First-principles data

r2SCAN predicts that a Ga atom (bonded to 4 O; 3.48 Å from the defect) at interstitial H (charge -1; as a hydroxyl; nearest metals Zn at 2.3 Å, In at 2.5 Å, In at 2.6 Å, In at 3.0 Å and Ga at 3.5 Å) in low-density a-InGaZnO4 model with ρ = 5.53 g·cm⁻³ (remark: such values missed their lab check; a learned potential made the glass; metals trap two of the electrons, and in HSE06 such forms are almost never as stable as charge +1; includes a lasting rearrangement of the glass) has a ⁷¹Ga quadrupole coupling C_Q (eQV_zz/h) of -23.1 MHz and an electric field gradient asymmetry parameter of 0.65.